Calculations on tetragonal Ag<sub>2</sub>BeSiTe<sub>4</sub> (space group I-4) with an optimally tuned hybrid (PBE-based) yield a tuned short-range Hartree–Fock exchange fraction of 31.9 % and a mean-square spread of the Wannier orbital chosen for optimal tuning of 3.24 Å².
With r²SCAN+rVV10, we obtain for orthorhombic Sc<sub>2</sub>Sn<sub>2</sub>O<sub>7</sub> (space group Pmmn) a V/N of 11.4 Å3/atom.
With r²SCAN, we obtain for orthorhombic V<sub>5</sub>Si (010) (space group Cmmm) a surface energy per unit area of 2.26 J m⁻².
Calculations on monoclinic double perovskite Lu<sub>2</sub>NiMnO<sub>6</sub> (double counting: following, kelvin: 600) with r²SCAN+DMFT at 600 K yield a magnetic-ion character at the poorer band edge in DMFT, set to 0 if gapless or if a wide band determines the gap of 51 %.
With HSE, we obtain for triclinic La<sub>8</sub>Sc<sub>7</sub>VO<sub>24</sub> (space group P-1) a V/N of 13.1 Å3/atom.
With r²SCAN+rVV10, we obtain for tetragonal Zn<sub>2</sub>SiS<sub>4</sub> (001) (space group I-4) (remark: may be polar) a surface energy per unit area of 1.40 J m⁻².
Calculations on a neutral Ag vacancy in orthorhombic Ag<sub>2</sub>S (silver sulfide) (space group Cmcm) with r²SCAN+rVV10 yield a change in total supercell magnetisation on introducing a vacancy of 0.00 μ_B.
With r²SCAN+rVV10, we obtain for monoclinic Cd<sub>2</sub>Zn<sub>2</sub>Te<sub>3</sub>Se (30-1) (space group C2) a surface energy per unit area of 0.42 J m⁻².
With r²SCAN+U, we obtain for trigonal YCrTeO<sub>6</sub> (0001) (space group P-31c) a surface energy per unit area of 1.51 J m⁻².
Calculations on Mg32Si15B (space group Im-3m) with r²SCANh yield a ρ<sub>calc</sub> of 2.01 g/cc and a ΔE vs. competing phases of 34 meV/atom.
With HSE, we obtain for hexagonal ZnWN<sub>2</sub> (space group P6<sub>3</sub>mc) a theoretical band gap E<sub>g</sub> of 0.41 eV.
Calculations on alpha-Fe2O3 (space group R-3c) with r²SCAN+U yield a total magnetic moment per atom of 0.00 Bohr magnetons per atom. Measurements on Fe2O3 (R-3c) find a saturation moment per atom of 0.002 μB (α (hematite), in a saturating field, along perpendicular to [111], weak ferromagnetic moment of canted antiferromagnet).